Computed values

orthorhombic Ba5Au2Ga (Fmmm) / HSE12s / density of states N(E) averaged over approximately EF ± 0.4 eV 0.888 states/eV per atom
tetragonal ordered LaIr2In0.5Ga1.5 (P-4m2), Tl_{In} center, on 1 of 4 sublattice sites / optPBE-vdW / density of states N(E) averaged over approximately EF ± 0.4 eV 0.486 states/eV per atom
tetragonal W4MoO12 (I4/mmm) / HSE06 / density of states N(E) averaged over approximately EF ± 0.4 eV 0.237 states/eV per atom / spin polarization P close to the Fermi level 16.81 % / maximum atom-resolved spin moment 0.989 Bohr magnetons
trigonal Ba3Ti2MoO9 (P-3m1), neutral v_{O} center (next to 1 Mo and 1 Ti), 30 atoms per supercell / HSE06 / density of states N(E) averaged over approximately EF ± 0.4 eV 0.234 states/eV per atom
cubic AgSnBi (F-43m), Au_{Ag} center, dopant: Au, 25% / PBEsol (remark: doubtful) / density of states N(E) averaged over approximately EF ± 0.4 eV 0.328 states/eV per atom
trigonal NiCu5Al4 (P3m1) / mTASK / density of states N(E) averaged over approximately EF ± 0.4 eV 0.420 states/eV per atom
tetragonal Ta2Si (I4/mcm), Mg_{Si} center, dopant: Mg, 25% / r2SCAN / density of states N(E) averaged over approximately EF ± 0.4 eV 0.573 states/eV per atom
orthorhombic Pt6Pd5Ga (Immm) / r2SCAN / density of states N(E) averaged over approximately EF ± 0.4 eV 1.156 states/eV per atom